| formula | system | theory | remark | migration energy for exchange with a neighbouring Mo vacancy [eV] |
|---|---|---|---|---|
| gold in place of an molybdenum atom in amorphous MoN | mean value over the sites sampled | r2SCAN | not checked against measurements; a learned potential made the glass; other atoms move most in some hops; some hops end in hardly any well; sites were chosen for an easy hop of the host's atom | 0.43 |
| gallium in place of an molybdenum atom in amorphous MoN | mean value over the sites sampled | r2SCAN | not checked against measurements; a learned potential made the glass; other atoms move most in some hops; only 2 sites gave a value; sites were chosen for an easy hop of the host's atom | 0.66 |